DFT results

CsVO3 (Pbcm) | DFT-r2SCAN | mean phonon frequency (Cs) 61 cm-1 | mean phonon frequency (V) 405 cm-1 | mean phonon frequency (O) 408 cm-1